With LDA, we obtain for CaP2Pb (I-42d) a computed band gap E_g of 0.72 eV.

Calculations on Rh5Sn (Cmmm) with PET-OMat-S (machine-learned potential) yield a heat of formation of -0.15 eV atom⁻¹.

With r2SCAN, we obtain for Fe3IrTi4 (P4/mmm) (remark: doubtful) a magnetic moment per atom of 0.12 μB per atom.

With HSE06, we obtain for Pb3SSeSnTe2 (Pm) (superlattice with 2/2 periodicity) (remark: doubtful: the cells may differ in a second way, such as a distortion that only some of them made, so their differences needn't come from the stated change) an onset of the high-absorption region (α ≥ 10/μm) of 1.502 eV, a spectral reflectance at 589 nm of 53.91 %, a real refractive index (589 nm) of 5.852 and an optical extinction coefficient at a wavelength of 589 nm of 1.959.

With optPBE-vdW, we obtain for CoW4 (I4/m) a mean density of states in a window of roughly ±0.4 eV centred on E_F of 0.943 states/eV per atom, a spin polarization ratio near the Fermi energy of -14.82 % and a largest single-site spin moment (m_max) of 1.215 μ_B.

Calculations on Sb2Sr (P21/m) with r2SCAN yield a heat of formation of -0.80 eV atom⁻¹.

With LDA, we obtain for zinc-blende ZnSe (F-43m) a harmonic average of the effective mass of holes over crystal directions of 0.186 m₀. As measured, it has a hole mass of 0.6 m_e (density-of-states).

Calculations on BiTaZr2 (P4/mmm) with OFR2 yield a cell volume per atom of 21.5 Å³/atom.

Calculations on MoPd2 (I4/mmm) with EAM (force field) yield a G_H of 28.53 GPa, a Young's modulus E in the Hill approximation of 80.07 GPa, an elastic tensor component C11 of 191.2 GPa, an elastic tensor component C12 of 90.78 GPa, an elastic tensor component C13 of 130.8 GPa and an elastic tensor component C33 of 152.9 GPa.

Calculations on Ga2Np (P6/mmm) with PBEsol yield a mean density of states in a window of roughly ±0.4 eV centred on E_F of 1.598 states/eV per atom, a spin polarization ratio near the Fermi energy of 44.51 % and a largest single-site spin moment (m_max) of 3.210 μ_B.

Calculations on CoFe3NiPd (Pm) with r2SCAN yield a mean density of states in a window of roughly ±0.4 eV centred on E_F of 0.728 states/eV per atom, a spin polarization ratio near the Fermi energy of -65.52 % and a largest single-site spin moment (m_max) of 2.985 μ_B.

Calculations on InPdPtY (P63mc) with PBEsol+DMFT yield a maximum long-time d-shell magnetic moment in the paramagnetic phase of 0.000 μ_B, a largest instantaneous d-shell moment m_inst of 0.707 μ_B and an effective mass enhancement of 1.003.

With vdW-DF2, we obtain for ordered AgAl0.5Ga0.5O2 (R-3m) (superlattice with 2/2 periodicity) an effective mass of electrons of 0.47 m₀.

Calculations on HfIrTi (Imma) with GAM yield a mean density of states in a window of roughly ±0.4 eV centred on E_F of 0.765 states/eV per atom.

With SevenNet-l3i5 (machine-learned potential), we obtain for CdNb2Zr (P42/mmc) a cell volume per atom of 20.0 Å³/atom.

Calculations on AlCdPd2 (Fm-3m) with PBEsol yield a heat of formation of -0.61 eV atom⁻¹.